{"formula": "Ta8Nb2C5", "sg": "#2", "case": "point defect Ta_Nb (q = 0), supercell of 30 atoms", "xc": "HSE06", "average DOS within approximately ±0.4 eV of the Fermi level [states/eV per atom]": 0.218}
{"formula": "K2Li2SSe", "sg": "P4mm", "case": "P substituting for S, 1 in 4", "xc": "HSE06", "calculated widest DOS gap near the Fermi level EF [eV]": 1.797, "calculated occupied-unoccupied gap [eV]": 1.024, "total spin magnetic moment of the cell [μB]": 1, "maximum site-projected spin moment [μB]": 0.510}